- orthorhombic Ac3FeO6 [Cmc21, #36]: r²SCAN+U magnetic moment 0.5 μB/atom
- monoclinic Tl2UF7 [C2/c, #15]: r²SCAN+U magnetic moment 0.0 μB/atom